Computed values

amorphous HfSiO4, one He atom | r2SCAN+rVV10 (remark: not checked against measurements; a learned potential made the glass) | dissolution energy at the most favourable site (referenced to the free gas, negative for binding, 5-cell median): -0.05 eV | median solution energy over 5 cells with zero-point correction (most favourable site in each, relative to the free gas, negative if bound): -0.04 eV